1. GaZr₄Si (P4/mcc, tetragonal), (101) face, 8.3-Å-thick slab: r²SCAN mean distance to the nearest neighbour 2.760 Å, distance between the film's outermost nuclei 6.758 Å, shortest distance between two atoms 2.647 Å
2. GaIn₃Mg₄ (P4/mmm, tetragonal), (110) face, 11.3-Å-thick slab: r²SCAN mean distance to the nearest neighbour 3.041 Å, distance between the film's outermost nuclei 9.576 Å, shortest distance between two atoms 2.875 Å
3. Pd2Sn (Pnma), W substituting for Sn, 1 in 8: r²SCAN substitution energy 3.01 eV
4. double perovskite BiNaCs₂Cl₆, neutral Bi self-interstitial, 30 atoms per supercell: r²SCAN (remark: doubtful) net spin moment of the cell 0.333 μB, largest spin moment on one atom 0.063 μB